Calculated properties

Within GAM, TlPt₅ (Cmmm, no. 65) is found to have an average DOS within approximately ±0.2 eV of the Fermi level of 1.079 states/eV per atom.
Within PBEsol, V₂MgS₆ (C2/m, no. 12) (biaxially strained by +3% in the (001) plane, cell otherwise fixed) is found to have a theoretical minimum direct energy gap of 0.691 eV.
Within r2SCAN, rock-salt LaO (Fm3̄m, no. 225) is found to have a mean atomic volume of 17.1 Å3/atom.
Within LDA, Zr₂SSeTe₂ (P3m1, no. 156) (-3% equibiaxial strain in (0001)) (remark: without LO-TO splitting) is found to have a maximum zone-center phonon frequency (no LO-TO splitting) of 324 cm^-1.
Pt₈Hf (I4/mmm, no. 139) was studied in GFN1-xTB (tight binding) (remark: without LO-TO splitting), where its maximum zone-center phonon frequency (no LO-TO splitting) equals 126 cm^-1.
Mg6HgS6Se (R3m) was studied in LDA, where its theoretical minimum direct energy gap equals 1.135 eV.
TaNbP2 (Pmm2) was studied in r2SCAN, where its unit-cell parameter a equals 3.331 Å, its lattice constant b equals 3.331 Å, its length of lattice vector c equals 11.43 Å, its volumetric mass density equals 8.796 g/cm3, its average distance from each atom to its closest neighbor equals 2.532 Å and its minimum first-shell distance around Ta equals 2.527 Å.
AgLi₄Cl₅ (R3m, no. 160) (+2% axial strain along [11̄00] at fixed cross-section) was studied in r2SCAN, where its E_strain equals 0.939 meV/atom and its longitudinal stress in uniaxial tension (+) or compression (−) equals 0.692 GPa.
ordered Hg₀.₂Zn₀.₈Te (I4̄m2, no. 119) (sheared by +1.2% between the [100] and [001] axes) was studied in HSE06, where its theoretical minimum direct energy gap equals 1.530 eV, its E_strain equals 0.401 meV/atom and its shear stress τ equals 0.355 GPa.
TiZrC (P3m1) was studied in r2SCAN, where its volumetric mass density equals 5.430 g/cm3, its average distance from each atom to its closest neighbor equals 2.188 Å, its unit-cell parameter a equals 3.205 Å, its length of lattice vector c equals 5.196 Å and its mean distance between the titanium site and the 3 closest atoms equals 2.137 Å.
AlYN₂ (P3m1, no. 156) was studied in PET-OMat-S (machine-learned potential), where its elastic stiffness coefficient c44 equals 37.96 GPa, its νH equals 0.357, its polycrystalline longitudinal elastic wave velocity vl equals 6.663 km/s, its polycrystalline transverse sound velocity equals 3.143 km/s and its θD from elastic constants equals 432.0 K.
Within PBEsol, Ru₃CoY₂P₄ (C222, no. 21) (biaxially strained by +2% in the (001) plane, cell otherwise fixed) (remark: without LO-TO splitting) is found to have a maximum zone-center phonon frequency (no LO-TO splitting) of 403 cm^-1.
Within HSE06, Zn₂Hg₂CdTe₅ (I4̄m2, no. 119) is found to have a volumetric mass density of 6.511 g/cm3, an average distance from each atom to its closest neighbor of 2.756 Å, a unit-cell parameter a of 4.512 Å, a length of lattice vector c of 32.13 Å and a mean distance between the tellurium site and the 4 closest atoms of 2.771 Å.
ordered Ge₀.₂₅Si₀.₇₅ (Cmcm, no. 63) (-2.25% equibiaxial strain in (001)) was studied in r2SCAN, where its mean atomic volume equals 20.0 Å3/atom.
Cu₂SiS₂Se (Imm2, no. 44) was studied in PBEsol, where its θD from elastic constants equals 355.1 K.
ordered Sn₀.₃₇₅Ge₀.₂₅Si₀.₃₇₅ (P3m1, no. 156) was studied in r2SCAN, where its mean atomic volume equals 26.0 Å3/atom.